crystal  system  method  remark  transition-state Ta–I bond length for the bond being broken [angstrom]  magnitude of the TS imaginary frequency with the slab atoms held fixed [cm⁻¹]  E_ZPE(TS) − E_ZPE(IS) [eV]
the reaction TaI2* → TaI* + I* on Al-terminated Al3Ta(110) precovered with 9.3 C per nm²  1.4 nm² cell  rev-vdW-DF2  the layer has a lower arrangement that the search missed; the surface itself rearranges; counts from the reactant's rearranged layer; the top may be too high, as its layer is in a higher form than the reactant's; the search may have missed a lower arrangement of the layer; may include a further rebuilding of the surface  5.80  9  0.00